## θ-alumina, Hf_{Al} defect, ground-state structure at each charge state q
HSE06 results
remark: the supercell may bias an open shell's anisotropy; not checked against measurements
hydrostatic strain-induced shift in formation energy for charge state q = 0 at ΔV/V = -1.5%: 231 meV
hydrostatic strain-induced shift in formation energy for charge state q = 0 at ΔV/V = +1.5%: -226 meV
formation enthalpy change of the defect in charge state 0 with -2% equibiaxial strain in the (001) plane: 572 meV
formation enthalpy change of the defect in charge state 0 with +2% equibiaxial strain in the (001) plane: -570 meV
change in defect formation energy at -1% strain under uniaxial stress along [100], charge state 0: 72 meV
change in defect formation energy at +1% strain under uniaxial stress along [100], charge state 0: -71 meV

## 4H-silicon carbide, O_{C}–O_{C} complex, ground-state structure at each charge state q
HSE06 results
remark: not checked against measurements
hydrostatic strain-induced shift in formation energy for charge state q = 0 at ΔV/V = -1.5%: 60 meV
hydrostatic strain-induced shift in formation energy for charge state q = 0 at ΔV/V = +1.5%: -67 meV
formation enthalpy change of the defect in charge state 0 with -2% equibiaxial strain in the (001) plane: 85 meV
formation enthalpy change of the defect in charge state 0 with +2% equibiaxial strain in the (001) plane: -182 meV
strain-induced shift in formation energy for the lowest-energy defect orientation, uniaxial stress along [100], -1% strain, q = 0: -81 meV
strain-induced shift in formation energy for the lowest-energy defect orientation, uniaxial stress along [100], +1% strain, q = 0: -163 meV

## B2 RuAl (space group Pm-3m), vanadium (V, which isn't a vacancy) on Al's site
PBEsol results
remark: not checked against measurements
hydrostatic strain-induced shift in formation energy at ΔV/V = -1.5%: -7 meV
hydrostatic strain-induced shift in formation energy at ΔV/V = +1.5%: 9 meV
change in defect formation energy at -2% biaxial strain in the (001) plane: -2 meV
change in defect formation energy at +2% biaxial strain in the (001) plane: 24 meV
change in defect formation energy at -1% strain under uniaxial stress along [100]: -1 meV
change in defect formation energy at +1% strain under uniaxial stress along [100]: 3 meV

## beta-silicon nitride, O_{N}–O_{N} complex, ground-state structure at each charge state q
HSE06 results
remark: the pair may not be bound; not checked against measurements
formation enthalpy change ΔHf of the defect (q = +2, EF = E_VBM) at -1.5% hydrostatic volumetric strain: -51 meV
formation enthalpy change ΔHf of the defect (q = +2, EF = E_VBM) at +1.5% hydrostatic volumetric strain: 45 meV
formation energy at -2% (001) biaxial strain relative to the unstrained crystal, charge state +2, Fermi level at the valence band maximum: -155 meV
formation energy at +2% (001) biaxial strain relative to the unstrained crystal, charge state +2, Fermi level at the valence band maximum: 85 meV
ΔE_form (-1% strain, uniaxial stress ∥ [100], q = +2, EF at VBM, most stable orientation): -15 meV
ΔE_form (+1% strain, uniaxial stress ∥ [100], q = +2, EF at VBM, most stable orientation): 18 meV

## gallium nitride, As_{N} defect, ground-state structure at each charge state q
HSE06 results
remark: not checked against measurements
formation enthalpy change ΔHf of the defect (q = +1, EF = E_VBM) at -1.5% hydrostatic volumetric strain: 324 meV
formation enthalpy change ΔHf of the defect (q = +1, EF = E_VBM) at +1.5% hydrostatic volumetric strain: -315 meV
formation energy at -2% (001) biaxial strain relative to the unstrained crystal, charge state +1, Fermi level at the valence band maximum: 614 meV
formation energy at +2% (001) biaxial strain relative to the unstrained crystal, charge state +1, Fermi level at the valence band maximum: -471 meV
ΔE_form (-1% strain, uniaxial stress ∥ [100], q = +1, EF at VBM, most stable orientation): 89 meV
ΔE_form (+1% strain, uniaxial stress ∥ [100], q = +1, EF at VBM, most stable orientation): -106 meV

## zircon (ZrSiO₄), V_{Zr}–Hᵢ complex, ground-state structure at each charge state q
HSE06 results
remark: not checked against measurements
formation enthalpy change ΔHf of the defect (q = -3, EF = E_VBM) at -1.5% hydrostatic volumetric strain: 188 meV
formation enthalpy change ΔHf of the defect (q = -3, EF = E_VBM) at +1.5% hydrostatic volumetric strain: -230 meV
formation energy at -2% (001) biaxial strain relative to the unstrained crystal, charge state -3, Fermi level at the valence band maximum: 84 meV
formation energy at +2% (001) biaxial strain relative to the unstrained crystal, charge state -3, Fermi level at the valence band maximum: -326 meV
ΔE_form (-1% strain, uniaxial stress ∥ [100], q = -3, EF at VBM, most stable orientation): 27 meV
ΔE_form (+1% strain, uniaxial stress ∥ [100], q = -3, EF at VBM, most stable orientation): -74 meV

## indium phosphide, P_{In}–V_{In} complex, ground-state structure at each charge state q
HSE06 results
formation enthalpy change ΔHf of the defect (q = -1, EF = E_VBM) at -1.5% hydrostatic volumetric strain: -260 meV
formation enthalpy change ΔHf of the defect (q = -1, EF = E_VBM) at +1.5% hydrostatic volumetric strain: 228 meV
ΔEf at -2% biaxial strain in the (001) plane, lowest-energy defect orientation, q = -1, EF = E_VBM: -465 meV
ΔEf at +2% biaxial strain in the (001) plane, lowest-energy defect orientation, q = -1, EF = E_VBM: 48 meV
ΔE_form (-1% strain, uniaxial stress ∥ [110], q = -1, EF at VBM, most stable orientation): -142 meV
ΔE_form (+1% strain, uniaxial stress ∥ [110], q = -1, EF at VBM, most stable orientation): -4 meV

## magnesium oxide, V_{O}–V_{O} complex, ground-state structure at each charge state q
HSE06 results
remark: the pair may not be bound; a doubtful electronic state; not checked against measurements
formation enthalpy change ΔHf of the defect (q = +2, EF = E_VBM) at -1.5% hydrostatic volumetric strain: 100 meV
formation enthalpy change ΔHf of the defect (q = +2, EF = E_VBM) at +1.5% hydrostatic volumetric strain: -107 meV
ΔEf at -2% biaxial strain in the (001) plane, lowest-energy defect orientation, q = +2, EF = E_VBM: 258 meV
ΔEf at +2% biaxial strain in the (001) plane, lowest-energy defect orientation, q = +2, EF = E_VBM: -156 meV
ΔE_form (-1% strain, uniaxial stress ∥ [110], q = +2, EF at VBM, most stable orientation): 100 meV
ΔE_form (+1% strain, uniaxial stress ∥ [110], q = +2, EF at VBM, most stable orientation): 37 meV

## rutile GeO2 (space group P42/mnm), vacancy of O next to a vacancy of O, in its lowest form at each charge
HSE06 results
remark: the supercell may bias an open shell's anisotropy; a charge isn't stable at this strain; not checked against measurements
formation enthalpy change ΔHf of the defect (q = +1, EF = E_VBM) at -1.5% hydrostatic volumetric strain: 118 meV
formation energy at -2% (001) biaxial strain relative to the unstrained crystal, charge state +1, Fermi level at the valence band maximum: 385 meV
formation energy relative to the unstrained crystal at -1% strain under [100] uniaxial stress, charge +1, Fermi energy at the valence band edge: 55 meV

## IGZO (space group P2/m, monoclinic), V_{O}–V_{Zn} complex, ordered-cation model, ground-state structure for each q
HSE06 results
remark: not checked against measurements
hydrostatic strain-induced shift in formation energy for charge state q = 0 at ΔV/V = -1.5%: -10 meV
hydrostatic strain-induced shift in formation energy for charge state q = 0 at ΔV/V = +1.5%: -13 meV
formation enthalpy change of the defect in charge state 0 with -2% equibiaxial strain in the (001) plane: 200 meV
formation enthalpy change of the defect in charge state 0 with +2% equibiaxial strain in the (001) plane: -258 meV
change in defect formation energy at -1% strain under uniaxial stress along [100], charge state 0: 74 meV
change in defect formation energy at +1% strain under uniaxial stress along [100], charge state 0: -80 meV

## L12 scandium trialuminide, Pd_{Sc} defect
PBEsol results
remark: not checked against measurements
hydrostatic strain-induced shift in formation energy at ΔV/V = -1.5%: -12 meV
hydrostatic strain-induced shift in formation energy at ΔV/V = +1.5%: 8 meV
formation energy shift under -2% in-plane biaxial strain on (001), energetically preferred orientation: -106 meV
formation energy shift under +2% in-plane biaxial strain on (001), energetically preferred orientation: -43 meV
strain-induced shift in formation energy for the lowest-energy defect orientation, uniaxial stress along [100], -1% strain: -20 meV
strain-induced shift in formation energy for the lowest-energy defect orientation, uniaxial stress along [100], +1% strain: -26 meV

## baddeleyite (zirconia), Re_{Zr} defect, ground-state structure at each charge state q
HSE06 results
remark: the supercell may bias an open shell's anisotropy; not checked against measurements
formation enthalpy change ΔHf of the defect (q = +1, EF = E_VBM) at -1.5% hydrostatic volumetric strain: -112 meV
formation enthalpy change ΔHf of the defect (q = +1, EF = E_VBM) at +1.5% hydrostatic volumetric strain: 102 meV
formation energy at -2% (001) biaxial strain relative to the unstrained crystal, charge state +1, Fermi level at the valence band maximum: -297 meV
formation energy at +2% (001) biaxial strain relative to the unstrained crystal, charge state +1, Fermi level at the valence band maximum: 186 meV
formation energy relative to the unstrained crystal at -1% strain under [100] uniaxial stress, charge +1, Fermi energy at the valence band edge: -54 meV
formation energy relative to the unstrained crystal at +1% strain under [100] uniaxial stress, charge +1, Fermi energy at the valence band edge: 53 meV

## wurtzite AlN (space group P63mc), Li on Al's site next to Ti on Al's site, in its lowest form at each charge
HSE06 results
remark: not checked against measurements
hydrostatic strain-induced shift in formation energy for charge state q = 0 at ΔV/V = -1.5%: 113 meV
hydrostatic strain-induced shift in formation energy for charge state q = 0 at ΔV/V = +1.5%: -119 meV
formation enthalpy change of the defect in charge state 0 with -2% equibiaxial strain in the (001) plane: 375 meV
formation enthalpy change of the defect in charge state 0 with +2% equibiaxial strain in the (001) plane: -425 meV
strain-induced shift in formation energy for the lowest-energy defect orientation, uniaxial stress along [100], -1% strain, q = 0: 67 meV
strain-induced shift in formation energy for the lowest-energy defect orientation, uniaxial stress along [100], +1% strain, q = 0: -76 meV

## beta-Ga2O3 (space group C2/m), Mo on Ga's site, in its lowest form at each charge
HSE06 results
remark: not checked against measurements
formation enthalpy change ΔHf of the defect (q = +3, EF = E_VBM) at -1.5% hydrostatic volumetric strain: 140 meV
formation enthalpy change ΔHf of the defect (q = +3, EF = E_VBM) at +1.5% hydrostatic volumetric strain: -148 meV
formation energy at -2% (001) biaxial strain relative to the unstrained crystal, charge state +3, Fermi level at the valence band maximum: 243 meV
formation energy at +2% (001) biaxial strain relative to the unstrained crystal, charge state +3, Fermi level at the valence band maximum: -21 meV
formation energy relative to the unstrained crystal at -1% strain under [100] uniaxial stress, charge +3, Fermi energy at the valence band edge: -6 meV
formation energy relative to the unstrained crystal at +1% strain under [100] uniaxial stress, charge +3, Fermi energy at the valence band edge: -16 meV

## monoclinic hafnium oxide, C_{O}–Si_{Hf} complex, ground-state structure at each charge state q
HSE06 results
remark: the supercell may bias an open shell's anisotropy; not checked against measurements
formation enthalpy change ΔHf of the defect (q = +3, EF = E_VBM) at -1.5% hydrostatic volumetric strain: 0 meV
formation enthalpy change ΔHf of the defect (q = +3, EF = E_VBM) at +1.5% hydrostatic volumetric strain: -50 meV
formation energy at -2% (001) biaxial strain relative to the unstrained crystal, charge state +3, Fermi level at the valence band maximum: -46 meV
formation energy at +2% (001) biaxial strain relative to the unstrained crystal, charge state +3, Fermi level at the valence band maximum: -207 meV
formation energy relative to the unstrained crystal at -1% strain under [100] uniaxial stress, charge +3, Fermi energy at the valence band edge: 17 meV
formation energy relative to the unstrained crystal at +1% strain under [100] uniaxial stress, charge +3, Fermi energy at the valence band edge: -30 meV

## tungsten, Ir_{W} defect
PBEsol results
remark: this method missed its lab check
hydrostatic strain-induced shift in formation energy at ΔV/V = -1.5%: -41 meV
hydrostatic strain-induced shift in formation energy at ΔV/V = +1.5%: 38 meV
change in defect formation energy at -2% biaxial strain in the (110) plane: -84 meV
change in defect formation energy at +2% biaxial strain in the (110) plane: 43 meV
change in defect formation energy at -1% strain under uniaxial stress along [100]: -21 meV
change in defect formation energy at +1% strain under uniaxial stress along [100]: 3 meV